[PET-OMat-S (machine-learned potential)] tetragonal TiNb3MoNi (I4/mmm): volume = 16 Å³/atom
[HSE] monoclinic Au4Ag2Li2Cd (C2/m): volume = 17 Å³/atom
[SevenNet-0 (machine-learned potential)] tetragonal VAu (P4/nmm), neutral gold-on-vanadium antisite defect, 32-atom cell, V-rich growth conditions (remark: doubtful: it relaxed to a cell whose proportions differ from the given one's by over 8%): formation energy = 1.4 eV
[GGA-PBEsol] monoclinic Tl2Se5(010) slab (C2/m), 12.3-Å-thick slab: ionization potential = 4.7 eV
[HSE] K2CuO2, thin (110)-oriented layer, about 11 Å thick, orientation given in the ordered crystal's axes, with cobalt in place of the outermost copper: magnetic moment = 0.4 μB/atom
[HSE12s] trigonal Y3CuGa2Al3 (P31m), neutral yttrium-on-aluminum antisite defect, 27-atom supercell: density of states within about 0.4 eV of the Fermi level = 0.379 states/eV per atom
[GGA-PBEsol] full-Heusler Co2MnGa: density of states within about 0.2 eV of the Fermi level = 0.555 states/eV per atom, mean Fermi velocity = 1.888 10⁵ m/s, spin polarisation near the Fermi level = 75.31 %, largest spin moment on one atom = 2.659 μB [experimental value: ordered moment = 3 μB (L21, for Mn)]
[r²SCAN] Mg2GeO4 (Pbam), (110) surface, 8.9 Å film: electron affinity = 3.1 eV
[mBEEF] Pd2Au3In2, thin (100)-oriented layer, with a thickness of about 9 Å, orientation given in the ordered crystal's own axes: work function = 4.7 eV
[HSE] tetragonal Sc4CoCu3(110) slab (P4/mmm), 6.7-Å-thick slab (remark: doubtful: it includes the strain energy of another functional's geometry): surface energy = 1.5 J/m2
[r²SCAN+D4] rhombohedral AgTlO2(11-20) slab (R-3m), 8.6-Å-thick slab: surface energy = 0.7 J/m2
[GGA-PBEsol] monoclinic Ta5Co(100) slab (C2/m), 19.2-Å-thick slab: work function = 4.1 eV